First-principles data

Compound	Theory	Emitted photon energy hν [eV]
Hg–S complex in GaN	HSE06 with charge correction, and PBE+U band edges corrected to HSE06	2.42